DFT results

tricopper arsenide in Pmmn, orthorhombic was studied in r²SCAN (remark: with most of the surface rearranged), where its elongation of the crystal's equilibrium form equals 1.12, its Wulff shape flatness equals 1.22, its percentage of total facet area from the dominant form in the equilibrium morphology equals 28 %, its Wulff-averaged surface energy equals 0.654 J m-2, its formation energy at a particle size of 5 nm equals 0.129 eV/atom and its sphericity of the equilibrium crystal shape equals 0.89.